First-principles data

HSE06-D3(BJ)//r²SCAN+rVV10 predicts that the reaction OH* + aniline → NHPh* + H2O (surface group's replacement) on hydroxylated β-Ga₂O₃ substrate, (010) face, OH site density 5.8 nm^-2 (terminal) and 5.8 nm^-2 (bridging) (1.37 nm² cell) (remark: not checked against measurements) has an adsorption energy before reaction (negative if bound) of -1.31 eV, a reaction energy (from the separated reactants to the separated products) of 0.08 eV, a reaction energy (from the separated reactants to the separated products, at the best site found) of 0.06 eV, a reaction energy (from the separated reactants to the adsorbed products, before desorption) of -0.39 eV and a desorption energy of the gaseous product of 0.46 eV.

DFT (LDA) gives orthorhombic gadolinium aluminate a static dielectric constant (at 0 K) of 16.7.

r²SCAN ΔSCF on r²SCAN+rVV10 geometries gives an O atom (bonded to H and C) of intact adsorbed acetic acid on clean MgO(100) surface (coverage 0.71 per nm²) (remark: not checked against measurements; at best metastable, as a reacted form is lower; less sure, as electrons probably drifted into a level that the hole pulls down) a core-level O 1s binding-energy shift (relative to O bonded to H and C in gaseous AcOH) of -0.14 eV and a final-state (screening) part of the O 1s shift (relative to O bonded to H and C in gaseous AcOH) of -1.08 eV.

r²SCAN + T-matrix and Boltzmann transport gives In on C's site in 4H-SiC (space group P63mc) (4H polytype, hexagonal (h) C site, charge +1, 2 unpaired electrons, no free-carrier scattering, 1e20 defects/cm³, averaged over directions) (remark: this method missed its lab check on dopants that give free carriers; the defect's scattering is probably a little low; leaves out scattering by the defect's spin or reorientation) a lattice thermal conductivity at 300 K (with only the defect's force-constant change) of 177 W/(m K).

ωB97M(2)//PBE0-D3(BJ) predicts that the gas-phase reaction CH3N(CH3)CHO → HN(CH3)2 + CO (remark: not checked against measurements) has a reaction enthalpy at 298 K of 65.8 kJ/mol.

transition-state theory on r²SCAN+rVV10 gives the reaction MoCl5 → MoCl4* + Cl* at a full inhibitor layer of hexanethiol (bound by HexSH → C6H13* + S* + ½ H2; 2.6 per nm²) on bare Mo(110) (1.54 nm² cell, gas at 10 Pa) (remark: not checked against measurements; an upper limit; the inhibitors move aside, over an unknown barrier; with estimated vibrations) a log10 of the reaction probability per collision (400 °C) of 0.0.

B2GP-PLYP-D3(BJ)//ωB97X-D3(BJ) gives the gas-phase dissociative ionization e⁻ + InMe2(NHtBu) → InMe2⁺ + NHtBu + 2 e⁻ (remark: not checked against measurements) a thermochemical threshold energy at 0 K of 8.83 eV.

DFT-HSE06 predicts that a Si dangling bond back-bonded to three C atoms near the Al₂O₃/4H-SiC(0001) interface (0.9 Å into the 4H-SiC from interface 1, the Si face, (0001), of 4H-SiC against Al2O3) (remark: one site in one model; this method failed its lab check) has a vertical level above valence band of 4H-SiC (charge 0 to -1) of 3.33 eV, a relaxation energy after the vertical transition (charge 0 to -1) of 0.78 eV, a vertical level above valence band of 4H-SiC (charge -1 to 0) of 1.47 eV, a relaxation energy after the vertical transition (charge -1 to 0) of 1.07 eV and a mass-weighted displacement ΔQ between the charge states (0/-1) of 2.4 amu^½ Å.

r²SCAN ΔSCF on HSE06 geometries predicts that a C atom (bonded to 4 Si at 1.79 to 1.86 Å; 2.7 Å from the defect's centre; 1.6 Å into the 4H-SiC from the interface at the Si face (0001) of 4H-SiC) at interstitial H (charge 0; spin moment 1 μB; 0.6 Å into the amorphous SiO2 from the interface at the Si face (0001) of 4H-SiC) in a stack of 4H-SiC slab with SiO₂-covered polar surfaces (remark: atoms' shifts narrowly missed their lab check; one small model of the interface; the mean of any spin-split line) has a core-level C 1s binding-energy shift (relative to the same atom without the defect) of 0.64 eV.

CCSD(T)//PBE0-D3(BJ) predicts that the gas-phase reaction Al(CH3CH(CH2)CH3)2(MeCp) → Al(MeCp) + CH3CH(CH3)CH2CH2CH(CH3)CH3 (remark: not checked against measurements) has a reaction enthalpy at 298 K of 28.9 kJ/mol.

r²SCAN+rVV10 on rescaled rev-vdW-DF2 geometries predicts that the γ-TiAl(110) slab with one Zn-for-Al substitution 2.7 Å from its Al-terminated surface (indices of the four-atom cell) (remark: the same calculation in rev-vdW-DF2 missed its lab check on pure metals; the slab may have a lower magnetic state) has a substitution energy (Zn taken from solid Zn, Al returned to solid Al) of 0.44 eV and a segregation energy (from the like site 5.5 Å deep, negative if this site is favored) of -0.01 eV.

PBEsol on HSE06 geometries predicts that interstitial B in monoclinic HfO2 (space group P21/c) (charge +2, spin 1/2, about C1 symmetry, nucleus: O with 1 B at 1.48 Å and 3 Hf at 2.20 to 2.26 Å, 1.48 Å from the atom with the most spin) (remark: this charge is never the stable one) has an isotropic ¹⁷O hyperfine coupling a of -13.0 MHz, an axial ¹⁷O hyperfine coupling b (A∥ = a + 2b) of -5.48 MHz, a quadrupole coupling eQVzz/h of ¹⁷O of -2.93 MHz and a net spin on the atom (in its Voronoi cell) of 0.038 electrons.

transition-state theory on ωB97M-V//r²SCAN+rVV10 gives the reaction O-H* + RuO4 → O-RuO3(OH)* on SiO₂(101) (α-cristobalite, 4.9 single SiOH/nm²) (1.63 nm² cell, gas at 10 Pa) (remark: r2SCAN+rVV10 missed its lab check on sticking probabilities; its electronic state is in doubt) a log10 of the reverse rate constant in s⁻¹ (250 °C) of 9.9.

r²SCAN+rVV10 gives a free-standing (110) film of 8 cation layers cut from monoclinic (P21/c) Hf0.5Zr0.5O2 (Hf and Zr in alternate planes, with 3 × (O replaced by NH) on each face per 38 Å² cell) (remark: not checked against measurements) an effective coordination number in cation layer 1 (counted from the surface, mean of both faces) of 5.25, an effective coordination number in cation layer 2 (counted from the surface, mean of both faces) of 6.6, an effective coordination number in cation layer 3 (counted from the surface, mean of both faces) of 6.8 and an effective coordination number in cation layer 4 (counted from the surface, mean of both faces) of 6.7.

rev-vdW-DF2 predicts that CHCHCCH(a) → CHCCHC(a) + H(a) on the Ru(101̄1) facet (remark: not checked against measurements) has a reaction energy (each species adsorbed separately) of -0.31 eV.

HSE06 on r²SCAN geometries gives an O atom (bonded to 2 Ga and 1 Zn at 1.81 to 2.02 Å) (the lower in coupling of 2 such) in amorphous In-Ga-Zn oxide (In:Ga:Zn = 1:3:2) (defect-free, quenched sample 5) (remark: such values missed their lab check; a learned potential made the glass) a quadrupole coupling C_Q of ¹⁷O of 4.97 MHz.

r²SCAN+rVV10 gives the reaction AlI2* + F* → Al vacancy + AlFI2(g) at a top Al atom (originally bonded to 3 F and 3 O) on surface-fluorinated α-Al₂O₃(0001), 10.2 F nm⁻² (in a rebuilt form of the surface, 1.37 nm² cell) (remark: not checked against measurements; a state may be metastable; the starting site has a lower form; the surface has many rebuilt forms, and lower ones may exist) a desorption energy of the etch product of 4.69 eV.

DFT (LDA) predicts that In,Ta co-doped antipolar orthorhombic Pbca HfO₂ with 3.12% In and 3.12% Ta on the cation sites (stress-free, one quasi-random Hf30InTaO64 cell) (remark: not checked against measurements) has an energy relative to the polar Pca21 phase of -19.0 meV per formula unit.

HSE06 on r²SCAN geometries gives a Zn atom (bonded to 4 O at 1.88 to 2.02 Å) in amorphous In-Ga-Zn-O (In:Ga:Zn = 1:3:6) (defect-free, quenched sample 3) (remark: such values missed their lab check; a learned potential made the glass; the sign means little, as η is near 1) a quadrupole coupling C_Q of ⁶⁷Zn of 20.9 MHz.

ωB97M-V/SMD//B3LYP-D4 gives the intermediate in the aqueous cleavage of the Si-Si bond of Si(SiH3)F2-SiH3 (a cluster model of silicon) by HF (2 further explicit waters, etchant at 1 mol/L, associative path; at this point: adduct) a Si-Si Wiberg bond order (bond to the leaving group) of 0.93, an intrinsic atomic orbital charge on the central Si of 1.19 e and an intrinsic atomic orbital charge on the leaving Si of 0.33 e.

ωB97M-V//ωB97X-D3(BJ) gives gaseous RhCl(CO) (name: carbonylchlororhodium) (remark: a ground state's spin is unsure) a ground-state spin multiplicity of 3.

PBEsol on HSE06 geometries predicts that a gallium-site vacancy (VGa) in IGZO (space group P2/m) (Ga and Zn ordered in rows, charge -2, spin 1/2, about Cs symmetry, nucleus: In with 6 O at 2.10 to 2.25 Å, 3.49 Å from the atom with the most spin) (remark: this charge is never the stable one; a lower, rearranged state exists; the state is in doubt; the isotropic part lacks core polarization) has an isotropic ¹¹⁵In hyperfine coupling a of -18.6 MHz and an axial ¹¹⁵In hyperfine coupling b (A∥ = a + 2b) of 0.05 MHz.

PBEsol ΔSCF on r²SCAN+rVV10 geometries predicts that a surface N atom (bonded to 3 H and Al; donating an H bond to F, donating 3 H bonds to N; level with the adsorbate-free surface's top heavy atom) beside reacted XeF2 (split into Xe (with no bond to the surface), F (with no bond to the surface) and F (on Al)) on (0001) face of AlN with three quarters of its outermost aluminum atoms bound to NH₂ and the remainder to NH₃ (coverage 1.00 per nm²) (remark: its lab check passed, but had no case like this; the slab has an unscreened polarization field; the slab's own field lowers the top's lines by roughly 0.55 eV against the substrate's; other products may be lower) has a core-level N 1s binding energy (from the vacuum level of the adsorbate-free surface, calibrated to one measured line) of 402.53 eV and a core-level N 1s binding-energy shift (relative to the substrate's own line) of 1.69 eV.

optB88-vdW//rev-vdW-DF2 predicts that CO dissociation (CO* → C* + O*) on Ir(111) with atomic carbon preadsorbed at 3.9 nm⁻² (1.03 nm² cell) (remark: not checked against measurements; the search may have missed a lower arrangement of the layer) has a reaction energy (each species adsorbed separately) of 2.43 eV.

DFT-r2SCAN predicts that a free-standing 1.15 nm thick (100) film of zirconium nitride (space group Fm3̄m) (5 atomic layers, 300 K, current along [001]) (remark: not checked against measurements) has a ballistic conductance per width of 14.1 G₀/nm, a ballistic conductance per cross-sectional area of 0.951 ×10¹⁵ S/m², a ratio to the bulk's ballistic conductance per area of 0.906 and a ratio to the bulk's conductivity (at the same constant relaxation time) of 0.790.

r²SCAN with semicore states predicts that an O atom (bonded to 2 In and 1 Ga at 1.84 to 2.13 Å) in amorphous ternary oxide containing indium and gallium in a mole ratio of 2 to 1 (defect-free, quenched sample 2) (remark: such values missed their lab check; a learned potential made the glass) has a quadrupole coupling C_Q of ¹⁷O of 3.73 MHz.

ωB97M-V/SMD//B3LYP-D4 predicts that neutral Ge–Si bond hydrolysis in GeH(SiH₃)(OH)–SiH₃ (SiGe cluster model) in water (3 further explicit waters, in pure water, direct path with no adduct) (remark: this method missed its lab check; ωB97M-V's barriers for Ge and SiGe are far above those from measured etch rates) has a gas-phase electronic part of the Gibbs energy barrier at 25 °C of 132.4 kJ/mol, a continuum solvation part of the Gibbs energy barrier at 25 °C of -9.0 kJ/mol, a zero-point part of the Gibbs energy barrier at 25 °C of -2.0 kJ/mol, a thermal enthalpy part of the Gibbs energy barrier at 25 °C of -1.1 kJ/mol and an entropic (-TΔS) part of the Gibbs energy barrier at 25 °C of 46.2 kJ/mol.

ωB97M(2)//PBE0-D3(BJ) predicts that the gas-phase reaction CoHBr → Co + HBr (remark: not checked against measurements) has a reaction enthalpy at 298 K of 201.9 kJ/mol.

ωB97M-V/C-PCM//B3LYP-D4 gives the aqueous cleavage of the Si-O bond of Si(OH)F2-OSiH3 (a cluster model of SiO2) by water (helped by H2SO4) (3 further explicit waters, etchant at 1 mol/L, its parts already together, associative path) (remark: this method missed its lab check) a Gibbs energy of the reactant complex relative to the separated reactants (25 °C) of 11.1 kJ/mol, a Gibbs energy of the first transition state relative to the separated reactants (Si-O forms, 25 °C) of 52.2 kJ/mol, a Gibbs energy of the first intermediate relative to the separated reactants (adduct, 25 °C) of 36.1 kJ/mol, a Gibbs energy of the second transition state relative to the separated reactants (2 H transfers, 25 °C) of 49.6 kJ/mol, a Gibbs energy of the second intermediate relative to the separated reactants (adduct, 25 °C) of 44.4 kJ/mol and a Gibbs energy of the third transition state relative to the separated reactants (Si-O breaks, 25 °C) of 46.4 kJ/mol.

r²SCAN+rVV10 gives the short-circuited NiSi₂(111)/wz-Al₀.₇₅Sc₀.₂₅N(0001)/NiSi₂(111) heterostructure with each electrode terminated by its Si plane (8 cation planes thick, ordered alloy with zigzag chains of the rarer cation, fluorite-type NiSi2 strained to fit the film, abrupt single-domain model, at the interface that the polarization points away from) (remark: not checked against measurements) a distance from the film's outermost cations to the electrode's first plane of 2.42 Å, a buckling of the electrode's first plane of 0.05 Å, a Bader charge of the nearer half of the electrode of 4.94 e/nm², a mean Bader charge of the film's outermost N of -2.23 e and a greatest height of the film's N beyond its outermost cations of 0.76 Å.

transition-state theory on optB88-vdW//r²SCAN+rVV10 (no better than guessing on published processes) predicts that the initial uptake of tricarbonyl(1,3-cyclohexadiene)ruthenium with no inhibitor on TiN(111) with a monolayer of O occupying the next N sites and an H:O ratio of 1:3 in that layer, versus amorphous SiO₂ with 4.1 OH per nm² (precursor at 10 Pa) (remark: r2SCAN+rVV10 missed its lab check on sticking probabilities; first steps on ideal surfaces, not a film's selectivity; one patch of a glass that a learned potential made; the limits are for a further step that takes 1 s or no time; the slab has a lower form; this approach missed its lab check on selectivity; uptake on SiO2 may be too low) has a lower limit of log10 of the uptake rate on oxidised TiN over that on SiO2 (150 °C) of -10.4, a lower limit of log10 of the uptake rate on oxidised TiN over that on SiO2 (250 °C) of -8.1, a lower limit of log10 of the uptake rate on oxidised TiN over that on SiO2 (350 °C) of -6.4, a upper limit of log10 of the uptake rate on oxidised TiN over that on SiO2 (150 °C) of -1.9, a upper limit of log10 of the uptake rate on oxidised TiN over that on SiO2 (250 °C) of 0.4 and a upper limit of log10 of the uptake rate on oxidised TiN over that on SiO2 (350 °C) of 0.5.

CCSD(T)//ωB97X-D3(BJ) predicts that the gas-phase dissociative ionization e⁻ + CBrI3 → CI3⁺ + Br + 2 e⁻ has a thermochemical threshold energy at 0 K of 9.60 eV.